Calculations on NaAlAsH [P6_3mc] (under uniaxial strain of +1% in the [11-20] direction) with evGW@r²SCAN yield a calculated direct gap Eg,dir of 4.112 eV.